DFT results

At the DFT-PBEsol level, the (100) surface of Pb2Sn2S3Te (P-1) (13.8 Å film) (remark: doubtful: the cells may differ in a second way, such as a distortion that only some of them made, so their differences needn't come from the stated change) shows a γ_surf of 0.39 J/m^2.

At the TM level, a MoMnIrSi(110) slab (F4̄3m, #216) (d_slab = 6.3 Å) (remark: doubtful: it includes the strain energy of another functional's geometry) shows a γ_surf of 2.86 J/m^2.

According to DFT (r2SCAN), a Na₃LaCl₆(101̄0) slab (R3̄, #148) (d_slab = 8.1 Å) (remark: doubtful: the cell, or its vacuum, may be too small for this result) has a γ_surf of 0.21 J/m^2.

At the DFT (r2SCAN) level, a FeSn₄(101) slab (P4/mcc, #124) (d_slab = 8.5 Å) (remark: doubtful: it includes the strain energy of another functional's geometry) shows a γ_surf of 0.41 J/m^2.

At the rev-vdW-DF2 level, a Cd₂HgSSe₂(110) slab (Cmc2₁, #36) (d_slab = 12.8 Å) (remark: doubtful: it includes the strain energy of another functional's geometry) shows a γ_surf of 0.33 J/m^2.

At the HISS+SOC level, a Hg₂Zn₃S₄Se(100) slab (I4̄m2, #119) (d_slab = 7.9 Å) (remark: doubtful: it includes the strain energy of another functional's geometry) shows a γ_surf of 0.36 J/m^2.

According to r2SCAN+SOC, a RhPd(101̄1) slab (P3̄m1, #164) (d_slab = 9.1 Å) (remark: doubtful: it includes the strain energy of another functional's geometry) has a γ_surf of 2.09 J/m^2.

At the TM level, a Ta₂W₂C₃Si(010) slab (C2/m, #12) (d_slab = 6.1 Å) (remark: doubtful: it includes the strain energy of another functional's geometry) shows a γ_surf of 2.68 J/m^2.

According to DFT (r2SCAN), an Ir₃Ge(101) slab (I4/mcm, #140) (d_slab = 8.8 Å) has a γ_surf of 2.09 J/m^2.

At the AM05 level, a ZrGeO₄(110) slab (I4₁/amd, #141) (d_slab = 7.1 Å) (remark: doubtful: it includes the strain energy of another functional's geometry) shows a γ_surf of 1.07 J/m^2.

According to HISS, a B2 LiTl(110) slab (d_slab = 21.7 Å) (remark: doubtful: it includes the strain energy of another functional's geometry) has a γ_surf of 0.58 J/m^2.

According to PBEsol+D3(BJ), an ordered MgS₀.₅Se₀.₅(110) slab (I4̄2d, #122) (d_slab = 6.1 Å) has a γ_surf of 0.81 J/m^2.

At the PET-OMAD-S (machine-learned potential) level, the (101) surface of Sc4ZrRu5 (P4/mmm) (12.5 Å film) shows a γ_surf of 2.36 J/m^2.

At the MEAM (force field) level, a W₇Ni₆(101̄1) slab (R3̄m, #166) (d_slab = 12.2 Å) shows a γ_surf of 2.96 J/m^2.

According to EAM (force field), a Ti₅Co₆Ni(001) slab (Immm, #71) (d_slab = 17.8 Å) has a γ_surf of 1.74 J/m^2.

According to rev-vdW-DF2, a Sc₂CS(112̄0) slab (P6₃/mmc, #194) (d_slab = 3.4 Å) (remark: doubtful: it includes the strain energy of another functional's geometry) has a γ_surf of 1.49 J/m^2.

According to hybrid DFT (HSE06), an Ag₂Zn₈Ga(100) slab (C2/m, #12) (d_slab = 13.4 Å) (remark: doubtful: it includes the strain energy of another functional's geometry) has a γ_surf of 0.94 J/m^2.

According to r2SCAN+rVV10, a NiAl₅(110) slab (P4/mmm, #123) (d_slab = 3.9 Å) has a γ_surf of 1.49 J/m^2.

According to DFT (r2SCAN), a Mg₂HgZn₂Te₅(100) slab (Imm2, #44) (d_slab = 6.7 Å) has a γ_surf of 0.32 J/m^2.

At the DFT-PBEsol level, a Ba₃Pd₇In₂(100) slab (C2/m, #12) (d_slab = 4.7 Å) shows a γ_surf of 0.91 J/m^2.

According to rev-vdW-DF2, a Rh₂Al₃(101̄0) slab (P3̄m1, #164) (d_slab = 10.8 Å) (remark: doubtful: it includes the strain energy of another functional's geometry) has a γ_surf of 2.04 J/m^2.

According to hybrid DFT (HSE06), a CrAl(101) slab (P4/nmm, #129) (d_slab = 10.6 Å) (remark: doubtful: it includes the strain energy of another functional's geometry) has a γ_surf of 2.54 J/m^2.

At the PET-OMat-S (machine-learned potential) level, a CdZn₄S₃Se₂(100) slab (I4̄m2, #119) (d_slab = 7.8 Å) shows a γ_surf of 0.32 J/m^2.

According to DFT-PBEsol, a Sc₃AsTe(100) slab (P2₁/m, #11) (d_slab = 19.2 Å) has a γ_surf of 1.03 J/m^2.